Relaxed structures from a DFT study of an adlayer of vtms on Al/Cu-terminated θ-CuAl2(101)

They can include metastable forms and reference structures, such as a clean host or a free molecule. Learned potentials proposed many of the starting structures, and made any amorphous part.

A slab (Al64C30Cu32H72Si6), relaxed in rev-vdW-DF2 with the first 40 atoms held:
204
Lattice="14.366 0 0 -5.9777 13.0633 0 0 0 25" pbc="T T F"
Al 4.841 0.175 6
Al 9.481 1.808 6
Al -0.245 3.441 6
Al 4.395 5.074 6
Al 9.035 6.707 6
Al -0.691 8.339 6
Al 3.949 9.972 6
Al 8.589 11.605 6
Cu 0.677 1.055 6.348
Cu 5.317 2.688 6.348
Cu 9.958 4.321 6.348
Cu 0.232 5.954 6.348
Cu 4.872 7.587 6.348
Cu 9.512 9.22 6.348
Cu -0.214 10.852 6.348
Cu 4.426 12.485 6.348
Al 12.49 0.901 6.696
Al 2.764 2.534 6.696
Al 7.404 4.167 6.696
Al -2.322 5.8 6.696
Al 2.318 7.433 6.696
Al 6.958 9.066 6.696
Al -2.768 10.699 6.696
Al 1.872 12.332 6.696
Al 7.045 1.556 7.896
Al 11.685 3.189 7.896
Al 1.959 4.822 7.896
Al 6.599 6.455 7.896
Al -3.127 8.088 7.896
Al 1.513 9.721 7.896
Al 6.153 11.353 7.896
Al -3.573 12.986 7.896
Cu 4.492 1.402 8.244
Cu 9.132 3.035 8.244
Cu -0.594 4.668 8.244
Cu 4.046 6.301 8.244
Cu 8.686 7.934 8.244
Cu -1.04 9.567 8.244
Cu 3.6 11.2 8.244
Cu 8.24 12.833 8.244
Al 10.048 0.664 8.617
Al 0.272 2.286 8.564
Al 5.002 3.896 8.608
Al 9.609 5.564 8.588
Al -0.161 7.186 8.553
Al 4.479 8.813 8.555
Al 9.062 10.441 8.617
Al -0.598 12.067 8.601
Al 12.522 0.866 9.699
Al 2.72 2.473 9.678
Al 7.44 4.172 9.747
Al 2.268 7.368 9.739
Al -2.852 10.655 9.718
Al 1.882 12.297 9.692
Al -2.324 5.782 9.758
Al 6.881 9.028 9.777
Cu 3.578 0.106 10.094
Cu 3.22 4.97 10.079
Cu 2.716 9.836 10.118
Cu 8.243 1.731 10.158
Cu -1.473 3.342 10.201
Cu 7.842 6.691 10.181
Cu -1.927 8.293 10.169
Cu 7.302 11.569 10.228
Al 5.657 1.519 10.507
Al 0.63 4.618 10.485
Al 5.343 6.419 10.512
Al 9.952 8.068 10.498
Al 0.212 9.605 10.5
Al 0.878 0.083 10.644
Al 10.204 3.221 10.59
Al 4.723 11.362 10.578
Al -0.193 7.006 11.444
Al 4.464 8.687 11.499
Al 4.913 3.9 11.608
Al 9.134 10.434 11.568
Al -0.719 11.968 11.563
Al 9.468 5.546 11.749
Cu 7.281 0.224 11.898
Al 9.73 0.628 11.927
Cu 11.854 1.903 11.85
Cu 2.426 3.583 11.941
Cu -3.261 11.834 11.941
Cu 7.032 5.253 12.021
Cu 6.509 10.104 12.048
Cu -2.764 6.92 12.055
Cu 1.911 8.394 12.105
Al 2.745 1.228 12.226
Al 0.176 2.402 12.184
Al 2.268 6.015 12.175
Al 2.111 10.994 12.165
Al 7.338 2.856 12.266
Al 12.107 4.528 12.263
Al -2.162 9.665 12.305
Al 7.827 8.104 12.426
Al 6.314 12.668 12.419
C 8.503 0.76 13.711
C 8.276 5.646 13.696
H 9.375 5.633 13.894
H 7.7 0.035 13.961
C 8.039 2.187 14.031
C -2.771 7.557 13.991
H -0.805 8.408 13.97
C 1.809 9.194 14.003
C 2.569 10.51 14.021
H 4.686 1.893 14.139
C -0.521 2.822 14.061
C -1.47 4.038 14.058
H 3.9 6.496 14.098
H 6.59 6.921 14.134
C 7.7 7.009 14.136
C -1.846 8.764 14.071
H 0.734 9.415 14.083
H 3.66 10.377 14.088
C 6.556 10.448 14.067
H 10.548 7.802 14.23
H 5.435 0.295 14.318
H 9.333 0.389 14.341
H 13.255 1.915 14.302
H 8.896 2.841 14.284
H 7.922 4.798 14.297
H -0.936 4.968 14.321
C 6.78 11.944 14.265
H 7.873 12.148 14.25
H 5.571 10.108 14.411
H 7.323 9.82 14.535
H 0.493 6.259 14.639
H -2.447 6.717 14.628
H 11.069 1.603 14.749
H 3.078 3.375 14.703
C 5.233 1.24 14.842
H 12.08 3.936 14.798
H 2.154 4.875 14.794
H -4.157 10.876 14.785
H 2.238 11.211 14.805
H 2.265 0.984 14.898
H 4.655 7.877 14.914
H -0.085 11.409 14.946
H -2.835 12.034 14.868
C 3.872 7.105 15.017
H 5.809 4.439 15.185
C 2.308 3.907 15.28
Si 6.778 2.132 15.441
Si 2.225 7.958 15.357
C -3.291 11.179 15.39
H 0.748 0.304 15.488
Si 0.757 2.844 15.466
C 1.467 1.115 15.646
C 0.758 6.796 15.562
Si -1.954 9.874 15.608
H 4.56 1.021 15.687
C 11.287 1.302 15.787
H 9.638 9.296 15.822
H 4.153 6.449 15.853
H -0.12 7.389 15.859
C -0.392 10.896 15.871
Si 6.074 12.634 15.916
C 6.194 3.823 16.014
Si 8.101 7.322 16.001
H 3.856 11.421 15.958
H 10.329 6.137 16.079
H 11.942 2.072 16.215
H 0.462 10.31 16.232
H 10.339 1.327 16.348
H 2.721 4.102 16.287
H 0.941 6.056 16.353
H 8.036 9.785 16.408
H -3.662 11.538 16.362
H 6.987 4.382 16.526
H 9.027 4.994 16.453
C 8.801 8.998 16.457
H 1.931 0.967 16.636
C 9.359 6.033 16.589
C 4.746 11.493 16.593
H -0.609 11.676 16.62
H 7.849 0.209 16.667
H 5.368 3.69 16.733
H 5.132 10.475 16.759
C 7.487 1.216 16.93
H -0.588 4.371 16.946
H 5.899 8.06 16.93
H 6.002 6.288 17.031
H -2.917 8.025 17.047
C -0.084 3.4 17.07
C 6.58 7.215 17.114
C 2.428 8.733 17.076
H 3.016 9.659 17.079
C -2.196 8.844 17.176
H 13.972 0.471 17.328
H 8.003 11.761 17.296
C 7.352 12.648 17.315
H 8.325 1.772 17.379
H -0.835 2.683 17.431
H -1.241 8.4 17.495
H 1.454 8.947 17.541
H 9.167 8.958 17.497
H 4.427 11.891 17.571
H 6.713 1.098 17.705
H 9.536 6.187 17.666
H 2.946 8.009 17.727
H 0.67 3.514 17.866
H -2.555 9.483 17.999
H 6.932 7.304 18.156
H 6.796 12.627 18.268

A slab (Al64C30Cu32H72Si6), relaxed in rev-vdW-DF2 with the first 40 atoms held:
204
Lattice="14.366 0 0 -5.9777 13.0633 0 0 0 25" pbc="T T F"
Al 4.841 0.175 6
Al 9.481 1.808 6
Al -0.245 3.441 6
Al 4.395 5.074 6
Al 9.035 6.707 6
Al -0.691 8.339 6
Al 3.949 9.972 6
Al 8.589 11.605 6
Cu 0.677 1.055 6.348
Cu 5.317 2.688 6.348
Cu 9.958 4.321 6.348
Cu 0.232 5.954 6.348
Cu 4.872 7.587 6.348
Cu 9.512 9.22 6.348
Cu -0.214 10.852 6.348
Cu 4.426 12.485 6.348
Al 12.49 0.901 6.696
Al 2.764 2.534 6.696
Al 7.404 4.167 6.696
Al -2.322 5.8 6.696
Al 2.318 7.433 6.696
Al 6.958 9.066 6.696
Al -2.768 10.699 6.696
Al 1.872 12.332 6.696
Al 7.045 1.556 7.896
Al 11.685 3.189 7.896
Al 1.959 4.822 7.896
Al 6.599 6.455 7.896
Al -3.127 8.088 7.896
Al 1.513 9.721 7.896
Al 6.153 11.353 7.896
Al -3.573 12.986 7.896
Cu 4.492 1.402 8.244
Cu 9.132 3.035 8.244
Cu -0.594 4.668 8.244
Cu 4.046 6.301 8.244
Cu 8.686 7.934 8.244
Cu -1.04 9.567 8.244
Cu 3.6 11.2 8.244
Cu 8.24 12.833 8.244
Al 10.037 0.668 8.611
Al 0.268 2.282 8.571
Al 4.971 3.896 8.594
Al 9.585 5.567 8.587
Al -0.19 7.188 8.555
Al 4.499 8.81 8.614
Al 9.103 10.459 8.629
Al -0.585 12.074 8.593
Al 12.508 0.876 9.687
Al 2.714 2.482 9.682
Al 7.417 4.146 9.717
Al 2.243 7.369 9.741
Al -2.802 10.683 9.698
Al 1.903 12.29 9.694
Al -2.348 5.79 9.755
Al 6.959 9.055 9.78
Cu 3.557 0.123 10.098
Cu 3.198 4.982 10.088
Cu 8.239 1.723 10.161
Cu -1.488 3.355 10.195
Cu 7.803 6.693 10.179
Cu -2.003 8.31 10.187
Cu 2.714 9.839 10.15
Cu 7.296 11.567 10.186
Al 5.636 1.516 10.482
Al 0.604 4.638 10.483
Al 5.287 6.42 10.496
Al 0.16 9.564 10.484
Al 0.834 0.086 10.633
Al 10.17 3.25 10.57
Al 9.809 8.185 10.626
Al 4.698 11.355 10.606
Al -0.26 7.007 11.46
Al 4.874 3.867 11.589
Al 4.423 8.711 11.591
Al -0.808 11.921 11.553
Al 9.426 5.578 11.71
Cu 11.797 1.942 11.828
Cu 7.215 0.226 11.86
Al 9.701 0.626 11.947
Cu 2.389 3.591 11.943
Al 8.939 10.502 11.866
Cu -3.354 11.875 11.913
Cu 6.991 5.192 11.965
Cu 6.495 10.098 12.038
Cu -2.818 6.917 12.053
Cu 1.86 8.378 12.106
Al 2.682 1.24 12.235
Al 0.138 2.429 12.177
Al 2.215 6.015 12.173
Al 1.823 10.947 12.158
Al 7.307 2.83 12.268
Al 12.042 4.533 12.263
Al -2.673 9.607 12.341
Al 6.315 12.715 12.311
Al 6.909 7.75 12.448
C 8.201 5.599 13.648
C 8.473 0.715 13.689
C 7.735 10.753 13.738
H 9.257 5.94 13.772
H 7.633 0.003 13.852
H -1.041 8.605 13.891
C 7.996 2.136 14.028
C -2.853 7.47 14.024
C 1.71 9.172 14.005
C 2.385 10.534 14.001
H 3.483 10.466 13.988
C 7.255 12.177 14.028
H 8.115 12.875 13.974
H 4.626 1.785 14.145
C -0.596 2.798 14.053
C -1.555 4.009 14.056
H 3.767 6.448 14.128
C -2.112 8.799 14.097
H 0.622 9.323 14.081
H 8.76 10.562 14.116
H 8.163 4.679 14.245
C 7.276 6.718 14.187
H 5.414 0.198 14.255
H 13.18 1.89 14.278
H 8.851 2.783 14.307
H 6.261 6.285 14.304
H 10.453 7.567 14.303
H 7.134 9.991 14.258
H 9.227 0.297 14.38
H -1.034 4.936 14.352
H -2.401 6.667 14.629
H 2.955 3.477 14.721
H 1.959 4.936 14.743
H 0.335 6.351 14.667
C 5.2 1.12 14.815
H 10.982 1.287 14.803
H 11.983 3.882 14.781
H 2.075 11.209 14.816
H -3.234 11.868 14.805
H 4.56 7.807 14.946
H 2.21 1.023 14.967
C 3.758 7.057 15.048
H 5.165 10.223 15.04
H -0.267 11.318 14.974
H 5.707 4.314 15.157
C 2.157 3.998 15.272
Si 6.723 2.04 15.427
Si 2.139 7.963 15.379
Si 0.658 2.871 15.482
C 0.623 6.867 15.596
H 9.386 8.974 15.56
H 4.543 0.854 15.659
Si -2.148 9.836 15.697
H -4.46 10.937 15.692
C -3.405 11.228 15.687
Si 6.348 12.38 15.69
H 0.795 0.346 15.779
C 11.334 0.927 15.783
C 1.47 1.206 15.763
H 4.018 6.392 15.883
H -0.222 7.51 15.882
C -0.529 10.78 15.897
C 5.209 10.889 15.914
C 6.066 3.703 16.001
Si 7.779 7.126 16.005
H 10.037 6.003 16.052
H 4.182 11.219 16.122
H 11.936 1.734 16.223
H 7.859 9.614 16.209
H 0.321 10.143 16.165
H 2.552 4.254 16.271
C 8.581 8.792 16.281
H 10.453 0.786 16.431
H 0.755 6.114 16.385
H 8.792 4.82 16.486
H 7.788 0.112 16.64
H 6.807 4.284 16.561
C 9.083 5.874 16.586
H -3.237 11.849 16.582
H 2.023 1.217 16.718
H 5.204 3.532 16.668
H -0.652 11.534 16.693
H 5.54 10.286 16.774
C 7.462 1.13 16.906
H -0.786 4.356 16.925
H -3.089 7.917 17.046
H 3.048 9.659 17.035
C -0.237 3.412 17.063
H 5.645 7.924 17.063
C 2.4 8.774 17.075
C 6.35 7.099 17.239
C -2.379 8.738 17.22
H 8.332 1.672 17.311
H 5.782 6.161 17.258
H 9.022 8.82 17.29
H 8.199 11.597 17.254
C 7.417 12.371 17.257
H -0.958 2.659 17.413
H 13.872 0.273 17.468
H -1.425 8.288 17.536
H 1.451 9.067 17.548
H 6.718 1.04 17.713
H 9.28 6.065 17.654
H 2.883 8.041 17.742
H 0.496 3.564 17.871
H -2.756 9.337 18.064
H 6.738 12.148 18.098
H 6.787 7.25 18.241

A slab (Al64C35Cu32H84Si7), relaxed in rev-vdW-DF2 with the first 40 atoms held:
222
Lattice="14.366 0 0 -5.9777 13.0633 0 0 0 25" pbc="T T F"
Al 4.841 0.175 6
Al 9.481 1.808 6
Al -0.245 3.441 6
Al 4.395 5.074 6
Al 9.035 6.707 6
Al -0.691 8.339 6
Al 3.949 9.972 6
Al 8.589 11.605 6
Cu 0.677 1.055 6.348
Cu 5.317 2.688 6.348
Cu 9.958 4.321 6.348
Cu 0.232 5.954 6.348
Cu 4.872 7.587 6.348
Cu 9.512 9.22 6.348
Cu -0.214 10.852 6.348
Cu 4.426 12.485 6.348
Al 12.49 0.901 6.696
Al 2.764 2.534 6.696
Al 7.404 4.167 6.696
Al -2.322 5.8 6.696
Al 2.318 7.433 6.696
Al 6.958 9.066 6.696
Al -2.768 10.699 6.696
Al 1.872 12.332 6.696
Al 7.045 1.556 7.896
Al 11.685 3.189 7.896
Al 1.959 4.822 7.896
Al 6.599 6.455 7.896
Al -3.127 8.088 7.896
Al 1.513 9.721 7.896
Al 6.153 11.353 7.896
Al -3.573 12.986 7.896
Cu 4.492 1.402 8.244
Cu 9.132 3.035 8.244
Cu -0.594 4.668 8.244
Cu 4.046 6.301 8.244
Cu 8.686 7.934 8.244
Cu -1.04 9.567 8.244
Cu 3.6 11.2 8.244
Cu 8.24 12.833 8.244
Al -0.196 7.199 8.535
Al 10.02 0.652 8.576
Al 0.266 2.272 8.581
Al 4.917 3.897 8.582
Al 9.573 5.534 8.559
Al 4.536 8.839 8.582
Al 9.141 10.444 8.584
Al -0.588 12.072 8.593
Al 2.717 2.486 9.685
Al 7.375 4.075 9.673
Al 2.269 7.449 9.699
Al -2.776 10.678 9.73
Al 1.863 12.297 9.67
Al 12.435 0.835 9.778
Al -2.377 5.77 9.763
Al 7.004 9.01 9.787
Cu 3.648 0.127 10.14
Cu 3.198 5.017 10.124
Cu 7.832 6.581 10.13
Cu 8.333 1.752 10.204
Cu -1.457 3.418 10.172
Cu -1.989 8.327 10.221
Cu 2.74 9.952 10.233
Cu 7.41 11.506 10.22
Al 0.697 4.791 10.322
Al 10.422 3.188 10.421
Al 5.786 1.542 10.48
Al 5.259 6.366 10.541
Al 0.19 9.722 10.489
Al 4.794 11.458 10.504
Al -4.779 12.814 10.461
Al 9.857 8.087 10.629
Al -0.188 7.145 11.367
Al 0.357 2.198 11.464
Al 4.395 8.684 11.546
Al -0.549 12.019 11.525
Al 4.933 3.824 11.603
Al 9.566 5.446 11.563
Al 10.067 0.617 11.736
Cu 7.472 0.299 11.894
Cu 2.341 3.601 11.913
Cu 7.031 5.041 11.933
Cu 6.364 10.111 11.903
Al 9.011 10.372 11.901
Cu 12.166 2.035 11.973
Cu -2.647 6.717 12.046
Cu 1.86 8.486 12.007
Cu -3.015 11.751 11.995
Al 3.493 1.46 12.234
Al 2.288 6.126 12.189
Al 6.998 7.508 12.273
Al 7.521 12.971 12.275
Al 8.31 3.042 12.416
Al -1.047 4.727 12.507
Al -2.82 9.347 12.478
Al 2.027 11.08 12.52
C 10.553 1.573 13.56
C 5.567 9.239 13.575
H 11.231 2.461 13.663
H 4.532 8.855 13.694
H 1.828 3.934 13.813
C 1.618 5.036 13.789
C 8.545 10.826 13.85
H -5.021 12.844 13.824
C 1.497 8.977 13.944
C -2.594 12.244 13.924
H 6.477 1.605 14.033
C 9.144 2.031 14
H -0.096 6.327 14.024
C -2.83 7.161 14.022
H 0.407 9.127 13.999
C 8.385 12.328 13.99
C 3.28 0.679 14.091
H 8.52 1.124 14.095
C 0.127 5.238 14.126
C 6.553 8.176 14.092
H 5.555 10.195 14.133
H 10.966 0.809 14.232
H 10.49 6.907 14.224
H 7.649 10.332 14.234
H -1.626 11.827 14.228
H 2.243 0.993 14.315
H 4.311 6.024 14.34
H 0.147 12.955 14.299
C -2.542 8.629 14.359
H 7.511 8.647 14.356
H -1.444 8.775 14.436
H 3.334 10.076 14.368
C 2.242 10.258 14.353
H 9.394 10.422 14.428
H -3.378 11.686 14.439
H 5.133 3.714 14.49
H 12.828 2.208 14.637
H 8.985 5.132 14.612
H 2.282 5.415 14.584
H -2.2 6.451 14.578
H 1.73 8.094 14.558
H 10.686 4.633 14.651
C 6.142 0.875 14.789
H 0.213 2.063 14.751
H 3.478 7.5 14.908
H 3.426 3.703 14.976
H 5.271 12.165 15.062
C 4.42 3.328 15.238
C 9.755 4.657 15.241
C 4.186 6.712 15.194
Si 4.45 1.451 15.341
C -0.732 1.812 15.263
H 6.945 5.136 15.473
H 9.074 7.592 15.47
H 6.886 0.839 15.586
Si 5.882 7.356 15.642
Si 7.642 13.022 15.554
Si 9.242 2.914 15.694
H -0.449 11.73 15.898
C 6.008 12.156 15.878
H 2.87 13.029 15.88
Si 0.03 5.056 16.029
H 3.748 6.141 16.026
H -0.519 9.962 16.035
H 1.563 2.991 16.135
H 9.928 5.298 16.116
Si -3.274 9.009 16.096
Si 1.838 10.736 16.136
H 6.254 11.105 16.095
H -0.741 2.343 16.219
H 4.68 3.772 16.211
C 9.343 8.319 16.246
H 8.613 9.139 16.213
H -4.165 11.371 16.179
H 6.758 3.137 16.279
C 6.82 5.879 16.271
H 0.041 7.559 16.292
H 12.229 3.835 16.357
C -0.008 10.863 16.399
H 11.46 1.892 16.468
H -2.349 5.568 16.532
H 1.665 6.87 16.474
H -2.446 11.317 16.604
C -1.669 4.738 16.749
H 7.806 6.118 16.684
C 0.604 6.711 16.705
C -3.395 10.784 16.686
C 2.653 12.331 16.7
C 7.699 2.896 16.778
C 1.279 3.832 16.777
H 5.162 9.479 16.802
H 5.532 12.564 16.779
C 10.491 2.163 16.896
H 2.967 8.582 16.901
C 4.1 1.043 17.15
H 2.201 4.366 17.055
H 6.224 5.411 17.071
C 5.761 8.596 17.057
H 9.23 7.817 17.22
H 3.599 12.104 17.207
C -5.865 12.852 17.231
H 1.139 0.18 17.254
H 7.598 1.916 17.263
H 10.062 1.267 17.362
H 6.757 8.933 17.379
C 2.433 9.419 17.367
H 2.003 12.841 17.429
H -1.857 13.038 17.395
H 3.12 1.444 17.452
H -2.146 7.149 17.462
C -2.309 8.227 17.526
H -0.22 10.951 17.477
H 7.857 3.639 17.576
H 8.513 11.824 17.616
H 10.667 2.897 17.698
H 0.858 3.408 17.704
H -1.339 8.709 17.7
H 4.865 1.548 17.764
H -1.594 4.639 17.845
H 0.5 6.736 17.802
H -3.665 10.742 17.755
H 13.875 0.396 17.93
H 5.277 8.114 17.923
H 1.583 8.995 17.92
H 3.115 9.874 18.101
H -2.928 8.412 18.421

A slab (Al64C35Cu32H84Si7), relaxed in rev-vdW-DF2 with the first 40 atoms held:
222
Lattice="14.366 0 0 -5.9777 13.0633 0 0 0 25" pbc="T T F"
Al 4.841 0.175 6
Al 9.481 1.808 6
Al -0.245 3.441 6
Al 4.395 5.074 6
Al 9.035 6.707 6
Al -0.691 8.339 6
Al 3.949 9.972 6
Al 8.589 11.605 6
Cu 0.677 1.055 6.348
Cu 5.317 2.688 6.348
Cu 9.958 4.321 6.348
Cu 0.232 5.954 6.348
Cu 4.872 7.587 6.348
Cu 9.512 9.22 6.348
Cu -0.214 10.852 6.348
Cu 4.426 12.485 6.348
Al 12.49 0.901 6.696
Al 2.764 2.534 6.696
Al 7.404 4.167 6.696
Al -2.322 5.8 6.696
Al 2.318 7.433 6.696
Al 6.958 9.066 6.696
Al -2.768 10.699 6.696
Al 1.872 12.332 6.696
Al 7.045 1.556 7.896
Al 11.685 3.189 7.896
Al 1.959 4.822 7.896
Al 6.599 6.455 7.896
Al -3.127 8.088 7.896
Al 1.513 9.721 7.896
Al 6.153 11.353 7.896
Al -3.573 12.986 7.896
Cu 4.492 1.402 8.244
Cu 9.132 3.035 8.244
Cu -0.594 4.668 8.244
Cu 4.046 6.301 8.244
Cu 8.686 7.934 8.244
Cu -1.04 9.567 8.244
Cu 3.6 11.2 8.244
Cu 8.24 12.833 8.244
Al -0.195 7.199 8.534
Al 10.021 0.651 8.576
Al 0.267 2.272 8.58
Al 4.918 3.897 8.582
Al 9.572 5.535 8.559
Al 4.536 8.839 8.581
Al 9.142 10.444 8.584
Al -0.587 12.072 8.593
Al 2.718 2.487 9.686
Al 7.376 4.076 9.674
Al 2.27 7.448 9.698
Al -2.775 10.678 9.732
Al 1.864 12.297 9.67
Al 12.436 0.834 9.777
Al -2.377 5.77 9.761
Al 7.003 9.011 9.789
Cu 3.649 0.128 10.14
Cu 3.199 5.016 10.124
Cu 7.833 6.582 10.13
Cu 8.333 1.752 10.203
Cu -1.457 3.419 10.174
Cu -1.989 8.326 10.221
Cu 2.739 9.95 10.231
Cu 7.413 11.505 10.221
Al 0.698 4.789 10.322
Al 10.424 3.188 10.42
Al 5.787 1.543 10.479
Al 5.261 6.368 10.542
Al 0.19 9.722 10.489
Al 4.796 11.453 10.5
Al -4.776 12.812 10.461
Al 9.858 8.087 10.63
Al -0.187 7.144 11.365
Al 0.359 2.196 11.462
Al 4.398 8.687 11.545
Al -0.549 12.02 11.525
Al 4.935 3.826 11.604
Al 9.568 5.447 11.562
Al 10.066 0.61 11.728
Cu 7.471 0.301 11.893
Cu 2.342 3.6 11.914
Cu 7.034 5.042 11.935
Cu 6.366 10.117 11.907
Al 9.013 10.372 11.906
Cu 12.166 2.028 11.97
Cu -2.644 6.715 12.045
Cu 1.862 8.482 12.004
Cu -3.012 11.753 11.998
Al 3.498 1.462 12.236
Al 2.289 6.124 12.189
Al 7.002 7.511 12.274
Al 7.524 12.968 12.277
Al 8.319 3.043 12.415
Al -1.042 4.729 12.511
Al -2.816 9.348 12.477
Al 2.024 11.08 12.513
C 10.553 1.553 13.555
C 5.578 9.252 13.584
H 11.24 2.433 13.666
H 4.543 8.867 13.699
H 1.835 3.934 13.816
C 1.622 5.036 13.792
H -5.003 12.846 13.802
C 1.496 8.966 13.941
C 8.558 10.832 13.856
C -2.582 12.249 13.926
H 6.487 1.629 14.044
C 9.15 2.025 13.996
H -0.091 6.325 14.029
C -2.82 7.156 14.021
H 0.406 9.112 13.996
C 8.404 12.335 13.989
C 3.289 0.684 14.095
H 8.517 1.124 14.089
C 0.131 5.237 14.131
C 6.563 8.185 14.093
H 5.567 10.205 14.147
H 10.958 0.779 14.223
H 10.5 6.902 14.225
H 7.662 10.343 14.246
H -1.611 11.834 14.226
H 2.251 0.995 14.32
H 4.317 6.035 14.329
C 2.238 10.249 14.342
H 0.157 12.975 14.288
C -2.533 8.625 14.355
H 7.523 8.652 14.356
H -1.435 8.772 14.43
H 3.33 10.07 14.356
H 9.409 10.427 14.431
H -3.362 11.688 14.444
H 5.121 3.725 14.486
H 12.837 2.2 14.596
H 9.01 5.122 14.605
H 2.288 5.417 14.585
H -2.189 6.448 14.578
H 1.733 8.085 14.556
H 0.224 2.092 14.714
H 10.711 4.621 14.651
C 6.151 0.889 14.79
H 3.488 7.509 14.909
H 3.423 3.71 15.006
C -0.716 1.834 15.23
C 4.423 3.335 15.247
C 9.777 4.647 15.237
C 4.195 6.717 15.188
H 5.313 12.178 15.156
Si 4.458 1.459 15.345
H 6.951 5.135 15.448
H 9.086 7.589 15.464
H 6.892 0.844 15.589
Si 5.892 7.355 15.638
Si 7.692 13.05 15.559
Si 9.259 2.905 15.691
H 2.874 13.028 15.841
H -0.432 11.766 15.91
C 6.083 12.164 15.941
Si 0.039 5.058 16.036
H 3.758 6.141 16.017
H -0.521 9.997 16.026
H 1.569 2.989 16.14
H 9.948 5.288 16.112
Si -3.261 9.003 16.094
Si 1.844 10.74 16.124
H 6.346 11.112 16.132
H -0.736 2.383 16.175
H 4.702 3.775 16.216
C 9.36 8.306 16.248
H 8.628 9.125 16.23
H -4.164 11.359 16.179
H 6.779 3.138 16.288
C 6.832 5.872 16.252
H 0.065 7.562 16.294
H 11.482 1.885 16.445
H 12.242 3.835 16.4
C 0.002 10.888 16.398
H -2.343 5.571 16.537
H 1.685 6.864 16.474
H -2.444 11.317 16.602
H 7.82 6.107 16.661
C 0.624 6.711 16.706
C -3.389 10.777 16.685
C 2.692 12.324 16.662
C 7.722 2.893 16.783
C 1.283 3.83 16.784
C -1.657 4.749 16.768
H 5.187 9.479 16.806
C 10.513 2.147 16.881
H 2.989 8.6 16.901
H 5.641 12.554 16.867
H 2.205 4.361 17.067
H 6.241 5.401 17.053
C 5.773 8.586 17.061
H 3.66 12.085 17.12
H 1.239 0.248 17.199
C 4.12 1.051 17.156
H 9.254 7.791 17.216
C -5.771 12.936 17.218
H 10.091 1.243 17.337
H 7.62 1.913 17.269
H 6.77 8.909 17.394
C 2.434 9.426 17.361
H 2.082 12.83 17.427
H -1.883 13.046 17.395
H 3.166 1.497 17.478
H -2.104 7.156 17.456
C -2.284 8.231 17.521
H -0.204 10.967 17.478
H 7.887 3.636 17.58
H 8.603 11.925 17.646
H 10.689 2.872 17.692
H 0.858 3.403 17.707
H -1.32 8.727 17.693
H 4.918 1.516 17.76
H 0.522 6.737 17.804
H -3.658 10.732 17.754
H 13.996 0.517 17.907
H -1.575 4.675 17.866
H 5.276 8.105 17.919
H 1.583 8.987 17.899
H 3.097 9.891 18.107
H -2.903 8.407 18.418
